Relaxed structures from a DFT study of an As vacancy near the interface of HfO2 on GaAs(110)

They can include metastable forms and reference structures, such as a clean host or a free molecule. Learned potentials proposed many of the starting structures, and made any amorphous part.

A periodic cell (As47Ga48H4Hf39O78, charge +3), relaxed in r2SCAN:
216
Lattice="11.3358 0 0 0 12.0234 0 -0.0142 0.5917 27.5038" pbc="T T T"
Ga 8.185 2.276 0.066
As 1.25 0.111 0.3
As 6.894 4.375 0.28
Ga 2.823 2.045 0.416
As 1.332 4.033 0.438
Ga 8.694 10.364 0.459
Ga 8.505 6.157 0.613
As 7.341 8.311 0.634
Ga 2.641 10.148 0.552
As 1.286 8.081 0.723
Ga 2.614 6.033 0.787
Ga 5.822 0.189 2.138
As 9.818 2.176 2.177
Ga 0.017 0.235 2.382
As 4.304 2.127 2.402
Ga 11.311 4.085 2.431
Ga 5.654 4.185 2.376
As 4.311 10.24 2.35
As 9.966 6.141 2.547
As 4.32 6.214 2.485
Ga 5.698 8.239 2.458
As 9.963 10.258 2.549
Ga 11.254 8.206 2.678
Ga 8.509 2.206 4.247
As 7.122 0.176 4.309
As 1.443 0.216 4.416
Ga 2.915 2.175 4.403
As 1.482 4.173 4.387
As 7.087 4.175 4.386
Ga 2.863 10.236 4.355
Ga 2.883 6.2 4.465
Ga 8.504 6.159 4.475
As 1.473 8.21 4.544
As 7.114 8.182 4.457
Ga 8.489 10.189 4.468
Ga 5.415 0.195 5.973
As 9.974 2.182 6.268
Ga 0.082 4.213 6.378
Ga 5.723 4.204 6.39
Ga 5.718 8.191 6.425
As 4.255 10.173 6.437
Ga 0.077 0.196 6.453
As 4.273 2.225 6.486
As 4.297 6.195 6.48
As 9.951 6.19 6.454
Ga 0.055 8.183 6.524
As 9.962 10.227 6.453
Ga 8.858 2.626 8.334
As 1.481 4.203 8.382
Ga 2.827 10.216 8.445
As 1.427 0.183 8.493
Ga 2.832 2.169 8.471
As 7.065 4.215 8.451
Ga 2.905 6.196 8.494
Ga 8.567 6.197 8.469
As 1.469 8.177 8.516
As 7.075 8.195 8.482
Ga 8.884 9.773 8.541
As 10.03 2.207 10.378
Ga 0.128 4.23 10.394
As 4.211 2.209 10.487
Ga 5.659 4.2 10.498
As 4.267 6.206 10.529
As 9.96 6.174 10.47
Ga 5.674 8.211 10.513
As 4.149 10.142 10.491
Ga 0.131 8.105 10.571
As 10.074 10.148 10.588
Ga 0.09 12.208 10.558
Ga 5.392 12.171 10.737
As 7.333 12.184 12.129
Ga 8.497 2.322 12.263
As 1.544 4.183 12.366
Ga 8.418 6.213 12.384
As 7.038 4.214 12.467
As 7.04 8.213 12.485
Ga 8.575 10.086 12.544
As 1.473 8.096 12.62
Ga 2.705 10.202 12.58
Ga 2.893 2.14 12.652
Ga 3.005 6.143 12.691
As 1.357 12.239 12.678
Ga 5.721 12.11 13.945
As 10.005 2.352 14.197
Ga 11.326 4.512 14.178
As 9.672 6.243 14.427
As 4.205 10.243 14.411
Ga 5.66 8.242 14.546
Ga 11.166 8.194 14.452
As 4.384 2.061 14.561
Ga 5.697 4.177 14.571
As 9.781 10.195 14.682
Ga 11.08 12.244 14.678
As 4.312 6.192 14.766
H 8.943 2.448 15.27
O 1.192 5.096 15.407
O 6.585 11.702 15.544
H 6.639 8.48 15.729
O 7.024 4.132 15.955
O 0.392 8.04 16.318
O 0.062 0.738 16.516
Hf 4.35 11.95 16.642
Hf 8.321 5.643 16.769
Hf 1.547 6.265 16.858
O 8.656 7.891 17.217
O 9.043 3.833 17.323
O 5.841 1.199 17.44
O 6.514 6.309 17.433
Hf 10.235 9.068 17.367
Hf 7.238 11.624 17.374
O 3.06 1.214 17.455
O 2.729 10.771 17.48
Hf 6.915 2.875 17.628
O 3.223 7.498 17.626
O 8.516 1.327 17.691
Hf 10.373 2.36 17.692
O 2.871 4.933 17.723
O 5.371 10.522 17.736
O 5.076 3.793 17.841
O 8.979 10.669 17.808
O 0.181 5.53 18.023
Hf 4.627 5.949 18.035
Hf 1.278 12.201 18.072
O 1.067 2.474 18.213
Hf 3.194 3.033 18.396
Hf 3.698 9.304 18.481
O 0.068 10.427 18.677
O 8.697 5.967 18.767
Hf 7.403 7.592 18.949
O 10.797 0.938 19.147
O 10.631 7.945 19.061
O 5.266 7.775 19.235
O 7.232 11.804 19.48
Hf 9.304 11.704 19.618
O 7.144 3.23 19.659
O 10.408 3.468 19.682
Hf 10.537 5.936 19.655
O 2.151 9.08 19.863
O 7.702 9.298 19.887
O 1.925 0.683 19.987
O 4.334 2.15 20.036
O 4.909 5.238 19.985
O 2.239 3.757 20.061
O 4.206 10.381 20.21
Hf 0.162 9.167 20.385
Hf 0.713 2.413 20.458
Hf 6.274 10.494 20.658
O 7.237 6.838 20.837
Hf 8.763 3.401 20.94
O 8.916 1.259 20.984
Hf 5.519 3.456 20.972
O 0.664 6.392 21.04
O 10.127 10.611 21.092
Hf 3.486 0.595 21.245
O 9.4 5.29 21.236
Hf 5.246 6.799 21.278
O 3.277 7.074 21.452
Hf 2.258 5.169 21.563
O 5.421 12.118 21.618
O 10.041 8.044 21.684
Hf 3.122 9.171 21.741
O 5.286 8.833 21.881
O 0.152 1.284 22.101
O 0.881 3.702 22.127
O 7.205 4.346 22.119
O 4.101 4.289 22.246
O 1.137 8.927 22.24
O 7.53 10.863 22.347
O 2.885 1.873 22.589
Hf 8.173 6.269 22.584
O 3.055 11.065 22.575
O 5.926 2.324 22.718
Hf 9.188 9.581 22.74
Hf 9.652 0.902 22.876
O 9.309 2.999 22.865
Hf 0.195 7.253 23.061
O 5.862 6.51 23.194
O 7.738 8.27 23.343
O 1.769 5.898 23.384
Hf 6.252 12.277 23.414
O 9.988 6.057 23.619
Hf 0.934 2.421 23.759
O 10.026 11.144 23.806
Hf 5.802 8.661 23.918
O 3.531 8.815 23.935
Hf 4.212 3.048 23.965
Hf 7.573 3.189 24.001
O 7.899 1.145 24.067
O 10.245 8.602 24.186
O 5.529 10.61 24.315
O 4.583 0.966 24.501
O 7.803 5.326 24.485
O 10.7 1.453 24.629
Hf 3.408 11.397 24.56
O 1.709 12.447 24.68
O 3.991 5.054 24.781
O 2.418 3.215 24.856
O 0.176 4.225 24.907
O 5.905 3.542 25.029
Hf 5.802 5.696 25.184
O 0.877 7.278 25.177
Hf 2.022 5.257 25.282
O 0.955 9.872 25.342
Hf 9.805 5.089 25.37
Hf 11.29 11.672 25.388
O 5.674 7.633 25.573
Hf 2.555 8.539 25.648
O 8.804 3.372 25.794
Hf 10.731 8.573 26.077
O 3.411 10.312 26.317
O 3.105 6.774 26.432
O 9.736 6.777 26.576
O 10.004 10.432 26.613
H 3.9 2.611 26.805
H 6.422 8.851 26.944
As 7.037 0.698 27.482

A periodic cell (As47Ga48H4Hf39O78, charge +1), relaxed in r2SCAN:
216
Lattice="11.3358 0 0 0 12.0234 0 -0.0142 0.5917 27.5038" pbc="T T T"
As 7.041 0.122 0.01
Ga 8.185 2.29 0.099
As 1.232 0.118 0.311
As 6.874 4.388 0.29
Ga 2.808 2.058 0.434
As 1.31 4.051 0.44
Ga 8.684 10.376 0.491
Ga 8.49 6.17 0.627
Ga 2.637 10.16 0.568
As 1.27 8.093 0.729
As 7.321 8.326 0.658
Ga 2.605 6.045 0.801
Ga 5.808 0.202 2.186
As 9.802 2.188 2.202
Ga 0.002 0.237 2.409
As 4.277 2.139 2.42
Ga 5.629 4.204 2.407
As 4.289 10.251 2.376
Ga 11.294 4.101 2.457
As 4.286 6.237 2.521
Ga 5.689 8.254 2.508
As 9.944 6.157 2.563
As 9.939 10.267 2.583
Ga 11.242 8.222 2.706
As 7.098 0.186 4.349
Ga 8.491 2.21 4.29
As 1.403 0.22 4.45
Ga 2.892 2.17 4.436
As 1.46 4.18 4.411
As 7.068 4.189 4.405
Ga 2.834 10.246 4.391
Ga 2.827 6.232 4.511
Ga 8.478 6.185 4.506
As 7.096 8.214 4.503
As 1.401 8.25 4.611
Ga 8.505 10.224 4.558
Ga 5.457 0.182 6.103
As 9.954 2.195 6.301
Ga 0.059 4.221 6.414
Ga 5.692 4.204 6.419
Ga -0.001 0.16 6.488
As 4.256 2.216 6.498
As 4.263 6.199 6.5
As 9.939 6.215 6.474
Ga 5.698 8.19 6.498
As 4.228 10.171 6.451
Ga 11.265 8.287 6.607
As 9.773 10.296 6.654
Ga 8.773 2.56 8.362
As 1.479 4.175 8.404
Ga 2.87 2.141 8.527
As 7.059 4.243 8.455
Ga 2.861 6.194 8.52
Ga 8.543 6.256 8.479
As 1.435 8.195 8.528
As 7.091 8.25 8.502
Ga 2.839 10.209 8.499
As 1.414 12.2 8.499
Ga 8.195 10.476 8.693
Ga 6.048 11.942 10.053
As 4.436 1.968 10.387
As 10.008 2.199 10.392
Ga 0.102 4.224 10.399
Ga 5.619 4.11 10.47
As 4.26 6.152 10.532
As 9.939 6.178 10.475
Ga 0.029 8.166 10.532
Ga 5.639 8.17 10.471
As 4.274 10.201 10.457
As 9.935 10.181 10.499
Ga 0.035 12.164 10.55
As 7.297 12.16 12.187
Ga 8.473 2.265 12.282
As 1.593 4.111 12.325
As 7.035 4.194 12.446
Ga 8.391 6.216 12.387
Ga 3.022 2.045 12.502
As 1.463 8.115 12.55
As 7.04 8.232 12.465
Ga 8.603 10.128 12.545
Ga 2.776 10.199 12.486
As 1.397 12.214 12.623
Ga 2.971 6.126 12.657
Ga 5.678 12.078 13.912
Ga 0.036 4.455 14.143
As 10.036 2.317 14.191
As 9.716 6.207 14.403
Ga 11.202 8.183 14.421
As 4.168 10.212 14.414
As 4.36 2.047 14.542
Ga 5.694 4.157 14.533
Ga 5.662 8.232 14.514
Ga 11.152 12.221 14.634
As 9.832 10.183 14.695
As 4.299 6.18 14.753
H 9.013 2.388 15.306
O 1.188 5.042 15.422
O 6.523 11.681 15.564
H 6.606 8.462 15.735
O 7.028 4.131 15.949
O 0.417 8.013 16.316
O 0.091 0.734 16.511
Hf 4.371 11.941 16.609
Hf 8.338 5.625 16.736
Hf 1.571 6.251 16.826
O 8.673 7.891 17.205
O 9.066 3.826 17.306
Hf 10.252 9.068 17.332
O 5.863 1.202 17.441
O 6.535 6.306 17.43
Hf 7.24 11.617 17.364
O 3.089 1.204 17.462
O 2.738 10.764 17.473
Hf 6.93 2.875 17.615
O 3.241 7.497 17.628
O 8.538 1.317 17.689
Hf 10.395 2.342 17.654
O 2.893 4.926 17.72
O 5.097 3.788 17.848
O 5.379 10.522 17.755
O 8.981 10.657 17.811
O 0.228 5.533 18.037
Hf 4.643 5.952 18.014
Hf 1.301 12.2 18.06
O 1.087 2.474 18.208
Hf 3.213 3.03 18.389
Hf 3.709 9.307 18.47
O 8.719 5.958 18.746
O 0.076 10.427 18.668
Hf 7.428 7.583 18.928
O 10.815 0.942 19.135
O 10.637 7.945 19.055
O 5.284 7.772 19.23
O 7.247 11.804 19.479
Hf 10.553 5.937 19.641
Hf 9.32 11.707 19.597
O 7.159 3.231 19.656
O 10.422 3.471 19.676
O 2.158 9.079 19.86
O 7.699 9.288 19.887
O 1.935 0.681 19.987
O 4.347 2.149 20.042
O 4.918 5.239 19.982
O 2.255 3.756 20.059
O 4.208 10.381 20.211
Hf 0.723 2.416 20.443
Hf 0.166 9.167 20.37
Hf 6.281 10.495 20.643
O 7.253 6.83 20.825
Hf 8.778 3.402 20.929
O 8.929 1.261 20.974
Hf 5.532 3.462 20.966
O 0.672 6.393 21.043
O 10.131 10.612 21.082
Hf 3.494 0.595 21.243
O 9.412 5.292 21.23
Hf 5.261 6.81 21.259
O 3.289 7.074 21.451
Hf 2.267 5.172 21.561
O 5.427 12.115 21.617
O 10.045 8.045 21.684
Hf 3.125 9.171 21.737
O 5.29 8.838 21.879
O 0.161 1.286 22.093
O 0.89 3.704 22.121
O 7.218 4.345 22.117
O 4.108 4.284 22.247
O 1.14 8.928 22.234
O 7.537 10.866 22.341
O 2.891 1.871 22.589
Hf 8.182 6.269 22.576
O 3.059 11.065 22.574
O 5.934 2.323 22.714
Hf 9.194 9.583 22.735
Hf 9.661 0.9 22.865
O 9.319 2.997 22.859
Hf 0.199 7.256 23.062
O 5.869 6.511 23.182
O 7.741 8.273 23.336
O 1.777 5.9 23.385
Hf 6.26 12.277 23.409
O 9.993 6.059 23.62
Hf 0.939 2.425 23.752
O 10.031 11.147 23.802
Hf 5.804 8.658 23.913
O 3.53 8.821 23.943
Hf 4.219 3.049 23.962
Hf 7.588 3.189 24.003
O 7.909 1.144 24.06
O 10.248 8.606 24.184
O 5.536 10.609 24.311
O 4.59 0.965 24.497
O 7.811 5.329 24.481
O 10.705 1.456 24.621
Hf 3.412 11.397 24.561
O 1.712 12.447 24.679
O 2.422 3.221 24.845
O 3.999 5.056 24.789
O 0.178 4.229 24.903
O 5.914 3.541 25.021
Hf 5.813 5.694 25.186
O 0.875 7.282 25.176
Hf 2.026 5.261 25.288
O 0.948 9.879 25.342
Hf 9.81 5.096 25.379
Hf 11.291 11.679 25.399
O 5.685 7.631 25.567
Hf 2.547 8.546 25.66
O 8.805 3.382 25.801
Hf 10.721 8.583 26.085
O 3.406 10.323 26.318
O 3.101 6.782 26.436
O 9.725 6.79 26.575
O 9.995 10.44 26.615
H 3.871 2.626 26.807
H 6.403 8.884 26.968

A periodic cell (As47Ga48H4Hf39O78, charge +3), relaxed in r2SCAN:
216
Lattice="11.3358 0 0 0 12.0234 0 -0.0142 0.5917 27.5038" pbc="T T T"
Ga 8.187 2.284 0.1
As 7.052 0.118 0.163
As 1.25 0.11 0.32
As 6.89 4.381 0.298
Ga 2.837 2.028 0.452
As 1.338 4.021 0.471
Ga 8.703 10.347 0.49
Ga 8.512 6.154 0.632
Ga 2.658 10.152 0.571
As 1.284 8.09 0.744
As 7.337 8.306 0.656
Ga 2.61 6.028 0.804
As 9.797 2.171 2.233
Ga 0.016 0.227 2.408
Ga 5.844 0.192 2.363
Ga 5.661 4.182 2.409
As 4.313 10.251 2.394
As 4.302 2.131 2.455
Ga 11.308 4.07 2.471
As 4.318 6.22 2.504
Ga 5.702 8.243 2.495
As 9.965 6.144 2.576
As 9.942 10.269 2.595
Ga 11.254 8.212 2.709
Ga 8.469 2.132 4.311
As 1.436 0.225 4.445
As 1.49 4.163 4.42
As 7.078 4.17 4.425
Ga 2.901 10.265 4.413
Ga 2.943 2.151 4.468
Ga 2.868 6.202 4.479
Ga 8.475 6.164 4.49
As 7.104 8.213 4.497
Ga 8.446 10.259 4.514
As 1.486 8.24 4.569
As 7.006 0.201 4.656
As 9.972 2.195 6.296
Ga 0.062 4.222 6.387
Ga 5.67 4.181 6.417
Ga 0.077 0.192 6.487
As 4.275 2.19 6.523
As 4.278 6.213 6.493
As 9.931 6.2 6.458
Ga 0.039 8.183 6.525
Ga 5.665 8.229 6.451
As 9.965 10.229 6.464
As 4.27 10.256 6.477
Ga 5.711 0.205 6.893
Ga 8.792 2.57 8.343
As 1.439 4.233 8.395
As 1.458 0.195 8.503
Ga 2.833 2.232 8.478
As 7.045 4.23 8.454
Ga 2.885 6.198 8.505
Ga 8.546 6.2 8.469
As 1.424 8.177 8.534
As 7.058 8.2 8.485
Ga 8.831 9.83 8.542
Ga 2.837 10.153 8.451
Ga 5.71 12.192 9.827
As 4.273 2.139 10.427
As 10.014 2.211 10.377
Ga 0.103 4.23 10.403
As 4.228 10.263 10.431
Ga 5.618 4.169 10.476
As 4.265 6.225 10.528
As 9.934 6.184 10.478
Ga 5.639 8.249 10.496
Ga 0.1 12.206 10.545
Ga 0.103 8.108 10.588
As 10.057 10.168 10.593
As 7.201 12.177 11.92
Ga 8.452 2.225 12.243
As 1.566 4.156 12.343
As 7.039 4.196 12.433
Ga 8.395 6.207 12.381
As 7.034 8.24 12.47
Ga 2.785 10.221 12.489
Ga 8.531 10.162 12.528
Ga 2.965 2.091 12.557
As 1.494 8.126 12.601
Ga 3 6.132 12.672
As 1.38 12.235 12.662
Ga 5.747 12.024 13.856
As 9.987 2.34 14.165
Ga 0.006 4.494 14.15
As 9.681 6.236 14.408
Ga 11.174 8.191 14.428
As 4.204 10.218 14.391
As 4.439 2.022 14.485
Ga 5.722 4.146 14.539
Ga 5.667 8.215 14.529
As 4.326 6.164 14.74
As 9.789 10.204 14.651
Ga 11.096 12.248 14.656
H 8.961 2.413 15.275
O 1.184 5.113 15.392
O 6.655 11.702 15.465
H 6.614 8.465 15.738
O 7.024 4.126 15.946
O 0.386 8.043 16.302
O 0.057 0.747 16.504
Hf 4.337 11.965 16.598
Hf 8.324 5.641 16.762
Hf 1.538 6.269 16.852
O 8.654 7.886 17.206
O 9.04 3.832 17.318
Hf 7.234 11.617 17.319
O 3.051 1.23 17.415
O 5.843 1.192 17.382
O 6.515 6.3 17.427
Hf 10.23 9.069 17.353
O 2.726 10.783 17.46
Hf 6.911 2.872 17.615
O 3.223 7.501 17.605
O 8.51 1.324 17.684
Hf 10.366 2.354 17.684
O 2.865 4.934 17.715
O 5.365 10.529 17.673
O 5.07 3.785 17.83
O 8.972 10.667 17.789
O 0.175 5.532 18.018
Hf 4.625 5.947 18.023
Hf 1.272 12.204 18.059
O 1.06 2.474 18.21
Hf 3.185 3.035 18.39
Hf 3.699 9.313 18.455
O 0.069 10.425 18.657
O 8.695 5.966 18.762
Hf 7.4 7.588 18.942
O 10.787 0.933 19.139
O 10.629 7.947 19.054
O 5.263 7.772 19.222
O 7.214 11.797 19.448
Hf 9.281 11.705 19.601
O 7.139 3.227 19.651
O 10.402 3.467 19.681
Hf 10.533 5.938 19.653
O 2.152 9.086 19.848
O 7.701 9.297 19.878
O 1.927 0.686 19.973
O 4.33 2.151 20.027
O 4.907 5.236 19.976
O 2.231 3.757 20.059
O 4.218 10.377 20.184
Hf 0.158 9.174 20.373
Hf 0.705 2.412 20.454
Hf 6.276 10.497 20.647
O 7.233 6.839 20.833
Hf 8.755 3.4 20.936
O 8.904 1.256 20.979
Hf 5.516 3.457 20.967
O 0.659 6.386 21.041
O 10.117 10.611 21.075
Hf 3.483 0.598 21.238
O 9.395 5.29 21.233
Hf 5.242 6.797 21.273
O 3.272 7.072 21.45
Hf 2.25 5.165 21.567
O 5.417 12.119 21.607
O 10.041 8.045 21.682
Hf 3.119 9.17 21.725
O 5.279 8.832 21.876
O 0.146 1.28 22.097
O 0.876 3.697 22.13
O 7.199 4.346 22.115
O 4.098 4.288 22.244
O 1.135 8.926 22.227
O 7.534 10.871 22.336
O 2.881 1.872 22.585
Hf 8.168 6.267 22.582
O 3.056 11.063 22.561
O 5.922 2.323 22.716
Hf 9.186 9.581 22.734
Hf 9.645 0.898 22.871
O 9.3 2.993 22.863
Hf 0.191 7.254 23.062
O 5.856 6.509 23.191
O 7.732 8.273 23.336
O 1.762 5.894 23.39
Hf 6.248 12.277 23.403
O 9.983 6.057 23.621
Hf 0.933 2.415 23.759
O 10.028 11.142 23.802
Hf 5.795 8.659 23.914
O 3.522 8.828 23.941
Hf 4.208 3.046 23.963
Hf 7.57 3.184 24.008
O 7.893 1.139 24.074
O 10.24 8.602 24.188
O 5.532 10.609 24.308
O 4.579 0.96 24.496
O 7.797 5.323 24.484
O 10.697 1.451 24.627
Hf 3.407 11.386 24.554
O 1.706 12.438 24.676
O 3.986 5.054 24.784
O 2.415 3.21 24.858
O 0.17 4.226 24.921
O 5.899 3.54 25.029
Hf 5.798 5.694 25.186
O 0.875 7.279 25.182
Hf 2.016 5.254 25.291
Hf 9.796 5.088 25.375
O 0.951 9.869 25.351
Hf 11.287 11.671 25.392
O 5.667 7.632 25.571
Hf 2.554 8.539 25.659
O 8.791 3.37 25.808
Hf 10.728 8.572 26.081
O 3.408 10.316 26.323
O 3.095 6.771 26.445
O 9.737 6.773 26.584
O 10.001 10.434 26.622
H 3.907 2.604 26.835
H 6.428 8.843 26.959

A periodic cell (As47Ga48H4Hf39O78, charge +2, net moment 1 μB), relaxed in r2SCAN:
216
Lattice="11.3358 0 0 0 12.0234 0 -0.0142 0.5917 27.5038" pbc="T T T"
As 7.038 0.121 0.145
Ga 8.189 2.283 0.112
As 1.247 0.113 0.317
As 6.89 4.384 0.296
Ga 2.833 2.041 0.454
As 1.327 4.03 0.461
Ga 8.697 10.366 0.498
Ga 8.509 6.161 0.636
Ga 2.658 10.16 0.577
As 1.282 8.094 0.738
As 7.339 8.315 0.66
Ga 2.607 6.034 0.808
As 9.8 2.175 2.23
Ga 0.014 0.233 2.41
Ga 5.847 0.197 2.366
Ga 5.657 4.185 2.415
As 4.313 10.252 2.396
As 4.301 2.13 2.45
Ga 11.31 4.076 2.478
As 4.315 6.22 2.506
Ga 5.699 8.246 2.502
As 9.966 6.146 2.575
As 9.945 10.268 2.593
Ga 11.255 8.218 2.716
Ga 8.469 2.133 4.312
As 1.438 0.223 4.442
As 1.495 4.158 4.422
As 7.08 4.164 4.424
Ga 2.902 10.268 4.424
Ga 2.95 2.147 4.475
Ga 2.867 6.202 4.489
Ga 8.472 6.165 4.492
As 7.106 8.21 4.499
Ga 8.449 10.262 4.517
As 7.011 0.194 4.649
As 1.486 8.237 4.572
As 9.974 2.189 6.294
Ga 0.064 4.218 6.391
Ga 5.671 4.173 6.419
Ga 0.078 0.194 6.488
As 4.289 2.171 6.527
As 4.285 6.202 6.495
As 9.934 6.195 6.457
Ga 0.036 8.183 6.531
Ga 5.666 8.226 6.455
As 4.278 10.248 6.479
As 9.961 10.229 6.469
Ga 5.736 0.191 6.916
Ga 8.791 2.564 8.342
As 1.445 4.223 8.397
As 1.463 0.189 8.499
Ga 2.841 2.226 8.479
As 7.052 4.225 8.454
Ga 2.885 6.195 8.505
Ga 8.55 6.197 8.47
As 1.432 8.17 8.529
As 7.065 8.194 8.486
Ga 8.81 9.849 8.539
Ga 2.839 10.156 8.452
Ga 5.735 12.178 9.821
As 4.286 2.121 10.426
As 10.013 2.202 10.377
Ga 0.102 4.225 10.402
As 4.236 10.254 10.428
Ga 5.619 4.162 10.477
As 4.27 6.214 10.526
As 9.936 6.176 10.48
Ga 5.64 8.245 10.496
Ga 0.094 12.204 10.534
Ga 0.101 8.105 10.575
As 10.054 10.162 10.579
As 7.208 12.167 11.939
Ga 8.449 2.224 12.242
As 1.568 4.149 12.343
As 7.039 4.19 12.437
Ga 8.392 6.206 12.383
As 7.036 8.233 12.471
Ga 2.785 10.225 12.482
Ga 8.535 10.158 12.516
Ga 2.966 2.089 12.551
As 1.495 8.124 12.592
As 1.381 12.231 12.649
Ga 2.997 6.132 12.666
Ga 5.736 12.045 13.851
Ga 0.004 4.481 14.149
As 9.989 2.329 14.166
As 9.688 6.23 14.408
Ga 11.179 8.193 14.42
As 4.198 10.225 14.392
As 4.42 2.025 14.499
Ga 5.713 4.15 14.536
Ga 5.661 8.225 14.526
Ga 11.105 12.239 14.645
As 4.317 6.168 14.747
As 9.791 10.198 14.654
H 8.963 2.4 15.276
O 1.174 5.077 15.411
O 6.631 11.706 15.476
H 6.609 8.466 15.738
O 7.025 4.128 15.948
O 0.393 8.035 16.302
O 0.065 0.744 16.504
Hf 4.345 11.964 16.59
Hf 8.327 5.636 16.753
Hf 1.547 6.263 16.84
O 8.658 7.888 17.206
O 9.049 3.83 17.312
Hf 10.235 9.07 17.343
Hf 7.234 11.616 17.318
O 3.061 1.226 17.427
O 5.849 1.194 17.392
O 6.521 6.302 17.428
O 2.729 10.781 17.459
Hf 6.915 2.873 17.614
O 3.228 7.502 17.611
O 8.518 1.321 17.685
Hf 10.373 2.349 17.672
O 2.873 4.934 17.717
O 5.369 10.528 17.679
O 5.077 3.786 17.835
O 8.973 10.665 17.791
O 0.195 5.539 18.029
Hf 4.63 5.951 18.019
Hf 1.279 12.204 18.056
O 1.066 2.475 18.209
Hf 3.192 3.035 18.389
Hf 3.703 9.315 18.453
O 0.072 10.426 18.655
O 8.702 5.964 18.756
Hf 7.408 7.587 18.938
O 10.794 0.936 19.137
O 10.628 7.95 19.053
O 5.27 7.773 19.222
O 7.219 11.797 19.45
Hf 9.287 11.707 19.596
O 7.144 3.229 19.652
O 10.406 3.469 19.679
Hf 10.537 5.941 19.651
O 2.155 9.089 19.848
O 7.702 9.295 19.88
O 1.929 0.685 19.975
O 4.336 2.152 20.03
O 4.912 5.239 19.977
O 2.237 3.758 20.059
O 4.22 10.378 20.185
Hf 0.709 2.414 20.449
Hf 0.16 9.175 20.37
Hf 6.28 10.497 20.646
O 7.238 6.838 20.831
Hf 8.761 3.401 20.934
O 8.907 1.258 20.975
Hf 5.521 3.46 20.967
O 0.662 6.389 21.042
O 10.12 10.613 21.073
Hf 3.486 0.6 21.239
O 9.399 5.292 21.233
Hf 5.248 6.801 21.269
O 3.277 7.073 21.448
Hf 2.253 5.168 21.566
O 5.419 12.118 21.609
O 10.043 8.047 21.682
Hf 3.121 9.172 21.725
O 5.281 8.834 21.876
O 0.148 1.283 22.093
O 0.877 3.7 22.125
O 7.204 4.346 22.116
O 4.1 4.289 22.244
O 1.137 8.927 22.226
O 7.537 10.873 22.336
O 2.883 1.875 22.583
Hf 8.171 6.268 22.583
O 3.057 11.065 22.56
O 5.924 2.323 22.714
Hf 9.189 9.582 22.734
Hf 9.649 0.898 22.867
O 9.304 2.993 22.86
Hf 0.193 7.257 23.065
O 5.86 6.51 23.189
O 7.734 8.276 23.335
O 1.766 5.896 23.389
Hf 6.25 12.279 23.405
O 9.985 6.059 23.623
Hf 0.932 2.42 23.756
O 10.029 11.144 23.801
Hf 5.795 8.658 23.915
O 3.522 8.83 23.942
Hf 4.21 3.048 23.963
Hf 7.579 3.186 24.012
O 7.896 1.14 24.07
O 10.243 8.606 24.187
O 5.533 10.61 24.306
O 4.58 0.961 24.494
O 7.801 5.326 24.485
O 10.698 1.453 24.622
Hf 3.406 11.387 24.555
O 1.707 12.442 24.672
O 3.99 5.054 24.789
O 2.416 3.215 24.851
O 0.17 4.227 24.913
O 5.903 3.539 25.026
Hf 5.802 5.693 25.193
O 0.875 7.283 25.179
Hf 2.018 5.257 25.294
O 0.95 9.876 25.346
Hf 9.799 5.092 25.38
Hf 11.289 11.676 25.397
O 5.671 7.632 25.57
Hf 2.55 8.543 25.664
O 8.795 3.374 25.805
Hf 10.725 8.58 26.086
O 3.408 10.321 26.321
O 3.095 6.774 26.442
O 9.735 6.782 26.58
O 9.998 10.439 26.618
H 3.894 2.62 26.825
H 6.427 8.863 26.965
